DFT results

At the r²SCAN+rVV10 level, Gd,F-codoped polar orthorhombic Hf₀.₅Zr₀.₅O₂ (Pca2₁) with Gd on 12.5% of cation sites and F on 6.25% of anion sites (cell relaxed to zero stress, single Hf₁₄Zr₁₄Gd₄O₆₀F₄ SQS, all units switched together through Pbcm, oxygen penetrating the cation planes) (remark: 4f levels left out) shows an average volume per cation in the transition-state structure of 33.88 Å3 and a calculated energy band gap (at the transition state) of 4.49 eV. According to r²SCAN+rVV10, Hf₀.₅Zr₀.₅O₂ in the polar orthorhombic Pca2_1 structure with Se substituted on 3.12% of the anion sites (stress-free, one Hf₁₆Zr₁₆O₆₂Se₂ SQS, most favourable unconstrained ferroelectric reversal path identified in a cell of 32 f.u.) has an average volume per cation in the transition-state structure of 34.33 Å3 and a calculated energy band gap (at the transition state) of 2.59 eV.